MgO(111) pre-hydroxylated to 13.1 bridging OH per nm², with 1.1 HCl per nm² subsequently adsorbed, simulation cell with a 0.92 nm² cross-section parallel to the surface; HSE06//r²SCAN+rVV10; valence band edge of the top half of the slab, referenced to the vacuum level -6.91 eV; conduction band edge of the slab's upper half on the absolute (vacuum) scale -1.62 eV